U3AcRb4Te8 (#166) by r2SCAN+rVV10 → magnetisation μ0M 0.16 T
Ir3Rh2Nb3 (#47) by DFT (r2SCAN) → N_4d(EF) of Nb in states/(eV·Nb atom) 0.99, N_4d(EF) of Rh in states/(eV·Rh atom) 0.47, N_5d(EF) of Ir in states/(eV·Ir atom) 0.57
HfZn2Cl8 (#12) by r2SCAN+rVV10 shifted to the HSE06 gap → photon energy at which the direct absorption coefficient reaches 1 μm⁻¹ 5.21 eV, calculated onset energy in excess of the band gap Eg 0.40 eV, photon energy at which the direct absorption coefficient reaches 10 μm⁻¹ 5.56 eV, direct contribution to the absorption coefficient at 589 nm 0.00 per μm, ideal solar cell efficiency for a 0.5 μm thick absorber with direct absorption only 0.0 %
K2NaCrH6 (Fm-3m) by DFT (r2SCAN) → average net Bader charge per K atom 0.80 e, average net Bader charge per Na atom 0.84 e, average net Bader charge per Cr atom 1.27 e, average net Bader charge per H atom -0.62 e
Fe9Y2La (#166) by DFT (r2SCAN) → formation energy 0.08 eV per atom
Ag2BaLi4 (#136) by DFT (r2SCAN) → ε2^inter(3 eV) 3.6, ε2^inter(5 eV) 2.4
Rb3Nb(O2)4 (I-42m) by DFT (r2SCAN) → electron eff. mass (ab plane) 2.6 m_e, effective electron mass in the c direction 4.7 m_e
InAg2Ca (#225) by DFT (r2SCAN) → intensity reflection coefficient at 450 nm 69 %, intensity reflection coefficient at 550 nm 78 %, intensity reflection coefficient at 633 nm 78 %, intensity reflection coefficient at 650 nm 78 %
CaTlRbBr4 (#107) by r2SCAN shifted to the HSE06 gap+SOC → refractive index in the long-wavelength limit 1.80, ε∞ 3.23, RI at 589 nm 1.85, zero-frequency electronic birefringence Δn(0) 0.053, birefringence (λ = 589 nm) 0.059, Abbe coefficient 23
VCeNa2O4 (#10) by hybrid DFT (HSE06) → calculated Eg 1.82 eV
Hf4MgN5 (#87) by DFT (r2SCAN) → ε2^inter(3 eV) 1.2, ε2^inter(5 eV) 3.6
RhTiHf (#107) by DFT (r2SCAN) → average net Bader charge per Hf atom 0.60 e, average net Bader charge per Ti atom 1.00 e, average net Bader charge per Rh atom -1.60 e